When tetragonal SrPbTi2O6 (space group No. 123) (biaxial ε∥ = -1%, (001) plane) is calculated with PBEsol, the hole eff. mass (directional harmonic avg.) is 0.775 m0. We ran HSE06@PBE on an isolated sheet of PdPtSe2S2 (uniaxial Δa/a0 = +2.25% at fixed transverse dimensions, with a the shortest lattice vector) and found that its calculated lowest direct bandgap is 2.288 eV. We ran PET-OMat-S (machine-learned potential) on tetragonal CdZnTe2 (space group No. 123) and found that its mean atomic volume is 26.7 Å³ per atom. We ran LDA on SrMn2As2 (space group P-3m1) (-1% biaxial strain in the (0001) plane) (remark: not the ground state) and found that its net spin moment is 0.82 μB/atom.